With r²SCAN, we obtain for Y2CuSnSb4 (I-42m) a density of 6.81 g/cm3, a decomposition energy ΔE_d (compound minus competing phases) of 240 meV/atom, an E_coh per atom of 3.66 eV per atom and a total density of states (TDOS) at E_F of 0.47 per eV per atom.
With r²SCAN, we obtain for CaIr3Ge2 (Imma) a density of 12.29 g/cm3, a decomposition energy ΔE_d (compound minus competing phases) of 58 meV/atom, an E_coh per atom of 5.76 eV per atom and a total density of states (TDOS) at E_F of 0.37 per eV per atom.
With r2SCAN+rVV10, we obtain for EuLuCuTe3 (Cmcm) a density of 7.67 g/cm3, a decomposition energy ΔE_d (compound minus competing phases) of -12 meV/atom and an E_coh per atom of 4.44 eV per atom.
Calculations on Sc2NiB2 (Pmmm) with PBE yield a density of 4.55 g/cm3, a decomposition energy ΔE_d (compound minus competing phases) of 72 meV/atom, an E_coh per atom of 5.74 eV per atom and a total density of states (TDOS) at E_F of 0.52 per eV per atom.
With r²SCAN, we obtain for MgBeSiC2 (P3m1) a density of 2.99 g/cm3, a decomposition energy ΔE_d (compound minus competing phases) of 59 meV/atom and an E_coh per atom of 5.23 eV per atom.
With r²SCAN, we obtain for EuBeCl4 (I41/amd) a density of 3.30 g/cm3, a decomposition energy ΔE_d (compound minus competing phases) of 4 meV/atom and an E_coh per atom of 4.06 eV per atom.
Calculations on LiMnP (Imma) with r2SCAN+rVV10 yield a density of 3.22 g/cm3, a decomposition energy ΔE_d (compound minus competing phases) of 24 meV/atom and an E_coh per atom of 3.61 eV per atom. When LiMnP (LiMnP type, P4/nmm) is measured, the density is 3.05 g/cm³ (measured density).
With rev-vdW-DF2, we obtain for KMoO3 (Pm-3m) a density of 5.02 g/cm3 and a total density of states (TDOS) at E_F of 0.222 per eV per atom.
With PBE, we obtain for LuHfHO3 (P21) a density of 9.40 g/cm3, a decomposition energy ΔE_d (compound minus competing phases) of 54 meV/atom and an E_coh per atom of 6.49 eV per atom.
Calculations on CsRbCrO4 (C2/m) with r²SCAN yield a density of 3.97 g/cm3, a decomposition energy ΔE_d (compound minus competing phases) of 28 meV/atom and an E_coh per atom of 4.46 eV per atom.
With r²SCAN, we obtain for Hf3N4 (Pnma) a density of 11.60 g/cm3, a decomposition energy ΔE_d (compound minus competing phases) of -84 meV/atom and an E_coh per atom of 7.34 eV per atom. In experiments on Hf3N4 (cubic (c-Hf3N4), I-43d), the density is 13.06 g/cm³.
With r²SCAN, we obtain for Bi3O4Cl (C2/c) a density of 7.90 g/cm3, a decomposition energy ΔE_d (compound minus competing phases) of -3 meV/atom and an E_coh per atom of 3.79 eV per atom.
Calculations on Li4CuCl5 (P3m1) with r²SCAN yield a density of 2.56 g/cm3, a decomposition energy ΔE_d (compound minus competing phases) of 31 meV/atom and an E_coh per atom of 3.42 eV per atom.
Calculations on thulium pyrosilicate (C2/m) with r²SCAN yield a density of 6.08 g/cm3 and a decomposition energy ΔE_d (compound minus competing phases) of -27 meV/atom. When it is measured, the density is 5.91 g/cm³ (type C (monoclinic), powder, X-ray density).
With r²SCAN, we obtain for MnNbF6 (P-1) a density of 3.68 g/cm3, a decomposition energy ΔE_d (compound minus competing phases) of -8 meV/atom and an E_coh per atom of 4.99 eV per atom.
Calculations on Rb2PaTaSe6 (P63mc) with PBEsol yield a density of 5.76 g/cm3 and a total density of states (TDOS) at E_F of 0.06 per eV per atom.
With r²SCAN, we obtain for CsTiO(PO4) (P-3) a density of 3.58 g/cm3 and an E_coh per atom of 5.58 eV per atom.
With r2SCAN+rVV10, we obtain for RbGaMoI7 (Cmc21) a density of 4.81 g/cm3, a decomposition energy ΔE_d (compound minus competing phases) of 17 meV/atom and an E_coh per atom of 2.73 eV per atom.
Calculations on CaOs4B4 (P42/n) with PBE yield a density of 12.21 g/cm3, an E_coh per atom of 6.99 eV per atom and a total density of states (TDOS) at E_F of 0.89 per eV per atom.
With r2SCAN+rVV10, we obtain for BeHPO4·2H2O (P1) a density of 2.23 g/cm3, a decomposition energy ΔE_d (compound minus competing phases) of 6 meV/atom and an E_coh per atom of 4.54 eV per atom.
With r²SCAN, we obtain for Li6NiCl8 (Fm-3m) a density of 2.41 g/cm3, a decomposition energy ΔE_d (compound minus competing phases) of -1 meV/atom and an E_coh per atom of 3.50 eV per atom.
With PBE, we obtain for TiMo4B15 (R3m) a density of 5.88 g/cm3, a decomposition energy ΔE_d (compound minus competing phases) of 95 meV/atom, an E_coh per atom of 6.55 eV per atom and a total density of states (TDOS) at E_F of 0.23 per eV per atom.
Calculations on Ba2RuH6 (Fm-3m) with r²SCAN yield a density of 4.89 g/cm3 and an E_coh per atom of 3.38 eV per atom.
With r2SCAN+rVV10, we obtain for NaNi4P2 (P42/mnm) a density of 6.25 g/cm3, a decomposition energy ΔE_d (compound minus competing phases) of 9 meV/atom, an E_coh per atom of 4.47 eV per atom and a total density of states (TDOS) at E_F of 0.60 per eV per atom.
With r²SCAN, we obtain for Co3PtO6 (R3) a density of 7.88 g/cm3 and an E_coh per atom of 4.72 eV per atom.
With r²SCAN, we obtain for IrGe (Pnma) (no spin) a density of 14.08 g/cm3, an E_coh per atom of 5.84 eV per atom and a total density of states (TDOS) at E_F of 0.51 per eV per atom.
Calculations on NbFeB (I41/amd) with r²SCAN yield a density of 7.63 g/cm3, a decomposition energy ΔE_d (compound minus competing phases) of 65 meV/atom, an E_coh per atom of 6.26 eV per atom and a total density of states (TDOS) at E_F of 0.34 per eV per atom.
With r²SCAN, we obtain for Lu2Rh3Ge (Cmcm) a density of 11.87 g/cm3, a decomposition energy ΔE_d (compound minus competing phases) of 27 meV/atom, an E_coh per atom of 5.74 eV per atom and a total density of states (TDOS) at E_F of 0.56 per eV per atom.
Calculations on yttrium chromate(VI) (P1) with r2SCAN+U yield a density of 2.82 g/cm3.
With r²SCAN, we obtain for CaOsSb (Pnma) a density of 9.07 g/cm3, a decomposition energy ΔE_d (compound minus competing phases) of 444 meV/atom, an E_coh per atom of 4.54 eV per atom and a total density of states (TDOS) at E_F of 0.71 per eV per atom.
With r2SCAN+U, we obtain for CaPrCoO4 (I4mm) a density of 6.03 g/cm3 and a decomposition energy ΔE_d (compound minus competing phases) of 21 meV/atom.
Calculations on Na4NH2(NH2) (Cm) with r²SCAN yield a density of 1.55 g/cm3, a decomposition energy ΔE_d (compound minus competing phases) of 56 meV/atom and an E_coh per atom of 2.60 eV per atom.